First-principles data

Compound; Symmetry; System; Functional; Largest shift of a host atom [Å]
Ag12CuIn3; P4/mmm; neutral In self-interstitial, supercell of 32 atoms; DFT-r2SCAN; 1.275
LaRh2CoGa4; R-3m; neutral Rh self-interstitial, supercell of 32 atoms; DFT-r2SCAN; 0.360
ordered Mg0.25Cd0.75O; Cmmm; neutral H in an interstitial position, supercell of 32 atoms; DFT-r2SCAN; 0.358
PbFCl-type EuOCl; P4/nmm; neutral Eu self-interstitial, supercell of 24 atoms; DFT-PBEsol; 0.561
La3YSc2O9; Cm; neutral vacant O site (site 6 of 9), supercell of 45 atoms; DFT-HSE06; 0.481
GaAlNP; Cm; neutral vacant Ga site (next to 2 N), supercell of 36 atoms; DFT-r2SCAN; 0.642
Pd8AgZn2; C2/m; neutral H in an interstitial position, supercell of 33 atoms; DFT-r2SCAN; 0.048
LaPdCd; P31m; neutral Pd self-interstitial, supercell of 27 atoms; DFT-r2SCAN; 0.600
Sn4Ge2S3Te3; Pm; neutral S self-interstitial, supercell of 24 atoms; DFT-r2SCAN; 0.837
MgInAlO4; Cm; neutral O self-interstitial, supercell of 28 atoms; DFT-r2SCAN; 0.960
Hf4TaSe10; C2/m; neutral H in an interstitial position, supercell of 30 atoms; r2SCAN+D3(BJ); 0.264
NiRhF6; P312; neutral H in an interstitial position, supercell of 24 atoms; DFT-r2SCAN; 0.281
VNi2Te3; P21/m; neutral vanadium self-interstitial, supercell of 24 atoms; rVV10; 0.123
WMo3Se7Te; Pm; neutral H in an interstitial position, supercell of 24 atoms; r2SCAN+D3(BJ); 0.075
Zr5Sb3P; P63/mcm; neutral N interstitial, 36-atom cell; DFT-r2SCAN; 0.254
Ba8IrO2; P-1; neutral O interstitial, 33-atom cell; DFT-r2SCAN; 0.670